Simulation summary

[DFT (r2SCAN)] non-crystalline In-Ga oxide of metal composition In:Ga = 1:1, O atom (bonded to 4 In; 3.62 Å from the defect) at interstitial H (charge +1; as a hydroxyl; nearest metals Ga at 2.3 Å, Ga at 2.3 Å, Ga at 2.5 Å, Ga at 2.9 Å and In at 3.2 Å) (remark: such values missed their lab check; a learned potential made the glass): electric quadrupole coupling constant C_Q of the O-17 nucleus = 1.70 MHz, EFG tensor asymmetry = 0.72
[r2SCAN with semicore states] In-Ga-Zn oxide (amorphous, 10:1:1 metal atomic ratio), O atom (bonded to 3 In at 2.04 to 2.10 Å) (the higher in coupling of 2 such), melt-quench model no. 4, without defects (remark: such values missed their lab check; a learned potential made the glass): electric quadrupole coupling constant C_Q of the O-17 nucleus = 6.55 MHz
[r2SCAN with semicore states] In-Ga-Zn oxide (amorphous, 1:1:2 metal atomic ratio), O atom (bonded to 2 In, 1 Ga and 1 Zn at 2.00 to 2.28 Å), melt-quench model no. 6, without defects (remark: such values missed their lab check; a learned potential made the glass): electric quadrupole coupling constant C_Q of the O-17 nucleus = 2.34 MHz
[DFT (r2SCAN)] InGaZnO4 in a low-density amorphous state at 5.24 g/cm³, O atom (bonded to 2 In and 1 Zn at 1.91 to 2.09 Å), melt-quench model no. 5, without defects (remark: such values missed their lab check; a learned potential made the glass): electric quadrupole coupling constant C_Q of the O-17 nucleus = 3.20 MHz, EFG tensor asymmetry = 0.65
[LAK on r2SCAN geometries] amorphous In-Ga-Zn oxide (In:Ga:Zn = 2:1:1), O atom (bonded to 2 In and 1 Ga; 3.53 Å from the defect) at an O vacancy holding two H (charge +2; as one H on metal and a hydroxyl; the missing O was bonded to 2 Ga and 1 Zn; nearest metals Ga at 1.8 Å, Ga at 1.9 Å, Zn at 2.1 Å, Ga at 2.5 Å and Ga at 3.7 Å) (remark: such values missed their lab check; a learned potential made the glass): electric quadrupole coupling constant C_Q of the O-17 nucleus = -2.71 MHz
[LAK on r2SCAN geometries] amorphous Ga-Zn oxide (Ga:Zn = 1:1), O atom (bonded to 2 Ga and 1 Zn; to 2 Ga and 2 Zn without the defect; 3.83 Å from the defect) at interstitial H (charge +1; as a hydroxyl; nearest metals Ga at 2.4 Å, Ga at 2.4 Å, Ga at 2.9 Å, Ga at 3.1 Å and Ga at 3.7 Å) (remark: such values missed their lab check; a learned potential made the glass): electric quadrupole coupling constant C_Q of the O-17 nucleus = 3.50 MHz
[HSE06 on r2SCAN geometries] In-Ga-Zn oxide (amorphous, 1:4:1 metal atomic ratio), O atom (bonded to 1 In and 2 Ga; 2.75 Å from the defect) at an O vacancy (charge +2; the missing O was bonded to 1 In and 2 Ga; nearest metals Ga at 2.1 Å, Ga at 2.3 Å, Ga at 2.5 Å, In at 2.9 Å and Ga at 2.9 Å) (remark: such values missed their lab check; a learned potential made the glass): electric quadrupole coupling constant C_Q of the O-17 nucleus = 6.42 MHz
[HSE06 on r2SCAN geometries] In-Ga-Zn oxide (amorphous, 1:3:2 metal atomic ratio), O atom (bonded to 1 Ga and 2 Zn; to 2 Ga and 2 Zn without the defect; 2.68 Å from the defect) at interstitial H (charge -1; as H on metal; nearest metals Zn at 1.8 Å, In at 1.8 Å, Ga at 2.6 Å, Zn at 2.9 Å and Zn at 3.0 Å) (remark: such values missed their lab check; a learned potential made the glass; usually not the lowest form at this charge): electric quadrupole coupling constant C_Q of the O-17 nucleus = 4.04 MHz